Calculated properties

Ti2Ta4Nb (space group P-1), (010) surface, 6.1 Å film / r2SCAN / work function 3.98 eV
AlInBSb₃ (space group Cm) / r2SCAN / lattice constant a 14.07 Å / lattice constant b 4.184 Å / lattice constant c 6.095 Å / density 5.315 g/cm³ / mean distance to the nearest neighbour 2.457 Å / β of the conventional cell 115.6 °
ordered Ge₀.₇₅Si₀.₂₅ (010) (space group P2₁/m), slab thickness 11.8 Å, H-passivated / HSE06 / electron affinity 3.17 eV
Al₄InAs₃Sb₂ (100) (space group C2), film 14.1 angstroms in thickness / HSE06 / mean distance to the nearest neighbour 2.536 Å / distance between the film's outermost nuclei 13.17 Å / shortest distance between two atoms 2.456 Å
Ta3Au2 (space group I4/mmm) / PBEsol (remark: doubtful: it relaxed to a cell whose proportions differ from the given one's by over 8%) / bulk modulus 217 GPa
ZnAs₂ (space group P4₃2₁2) / HSE06 / lattice constant a 5.399 Å / lattice constant c 19.51 Å / density 5.029 g/cm³ / mean distance to the nearest neighbour 2.423 Å / shortest distance between two atoms 2.400 Å; vs expt.: ZnAs2 (monoclinic, P21/c): density = 4.94 g/cm³
RuTiSi (space group Pnma), neutral vacant Ti site (VTi), 24-atom supercell, referenced to the pure elements / r2SCAN / defect formation energy 4.04 eV
SnZrCl6 (space group R-3), Ag substituting for Sn, 1 in 4 / LDA / computed widest gap near the Fermi level 1.930 eV / computed gap between filled and empty levels 0.000 eV
ZrS2 (space group Fd-3m) / r2SCAN / energy of formation -1.82 eV/atom; vs expt.: ZrS2 (P-3m1): formation enthalpy = -135.3 kcal/mol (298 K)
C14 Laves phase Na₂K (101̄0), film 12.7 angstroms in thickness / PET-OMAD-S (machine-learned potential) / surface energy 0.14 J/m2
Pd2AsTe (space group P21/c), (010) surface, 12.9 Å film / HSE06 / density of states within about 0.2 eV of the Fermi level 0.353 states/eV per atom
ZrHfS₂Se₂ (space group P2₁/m), free-standing 2D crystal, 1-layer / HSE06+D3 / cleavage energy 0.23 J/m2